Calculated properties

Formula & Space group & System & Method & Remark & Workfunction [eV] \\
\hline
V5Pd & C2/m & (100) surface, 4.4 Å film & r²SCAN & doubtful & 3.6 \\
Mo2NbSe4Te2 & - & two-dimensional crystal & HSE06 & - & 5.3 \\
SeTi(110) surface & Pnma, #62 & 6.0 Å thick film & PBEsol & - & 3.9 \\
PtCu & I41/amd & (001) surface, 9.5 Å film & HSE06 & - & 5.4 \\
AuIn4Ni(101) surface & P4/mmm, #123 & 7.3 Å thick film & r²SCAN+rVV10 & - & 4.3 \\
NiAlGe & F-43m & (110) surface, 3.9 Å film & r²SCAN+rVV10 & - & 4.8 \\
La3Ag2Al4 & - & (001) film, about 8 Å thick (on the ordered crystal's own axes), with Mg for the outermost Al & HSE06 & - & 3.3 \\
Ta5Sb4 & I4/m & (001) surface, 7.0 Å film & HSE06 & - & 4.6 \\